Calculated properties

monoclinic HfO2 (space group P21/c), Si on Hf's site next to W on Hf's site by HSE → total spin moment for q = +3 1 Bohr magnetons, total spin moment for q = +2 0 Bohr magnetons, total spin moment for q = +1 1 Bohr magnetons, total spin moment for q = 0 2 Bohr magnetons, total spin moment for q = -1 1 Bohr magnetons, total spin moment for q = -2 2 Bohr magnetons